Calculated properties

According to transition-state theory with Eckart tunneling on PBE0-D3(BJ)//ωB97X-D3(BJ), the gas-phase abstraction pathway from MoCl4 + SiCl3 to MoCl3 + SiCl4 (remark: not checked against measurements; overstated, as the saddle lies below the reactants) has a base-10 logarithm of the limiting high-pressure rate constant k∞ in cm³ molecule⁻¹ s⁻¹ at 100 °C of -13.6, a base-10 logarithm of the limiting high-pressure rate constant k∞ in cm³ molecule⁻¹ s⁻¹ at 200 °C of -14.0, a base-10 logarithm of the limiting high-pressure rate constant k∞ in cm³ molecule⁻¹ s⁻¹ at 300 °C of -14.2 and a base-10 logarithm of the limiting high-pressure rate constant k∞ in cm³ molecule⁻¹ s⁻¹ at 400 °C of -14.4. According to r²SCAN, an O atom (bonded to 3 Ga at 1.84 to 1.97 Å) (the higher in coupling of 2 such) in a-Ga2O3 (defect-free, melt-quenched sample 7) (remark: such values missed their lab check; a learned potential made the glass) has an electric quadrupole coupling constant C_Q of the O-17 nucleus of 5.71 MHz and a quadrupolar asymmetry parameter ηQ of 0.32. According to RPBE at r2SCAN's lattice, O on As's site next to Si on Ga's site in zinc-blende GaAs (F-43m) (charge 0, Cs symmetry, local vibrational mode: the highest of 4, shared by the defect's O and Si) has a vibrational wavenumber in the harmonic approximation using a cell with 64 sites and a single k point of 833 cm-1. At the rev-vdW-DF2 level, solid In(iPr-guan)2Cl (molecular crystal, SG P21/c, 4 f.u./primitive cell, hypothetical packing modeled on the Al analog) (remark: this method missed its lab check on differences between like compounds; this functional's sublimation energies depend on the pseudopotentials) shows an energy of sublimation in the static-lattice approximation of 138.8 kJ mol⁻¹, a sublimation enthalpy at 298 K, estimated as the static lattice energy magnitude minus 2RT of 133.9 kJ mol⁻¹, a static sublimation energy without molecular relaxation of 149.2 kJ mol⁻¹ and a molecular relaxation energy (gas-phase minimum minus isolated molecule at its crystal geometry) of -10.4 kJ mol⁻¹.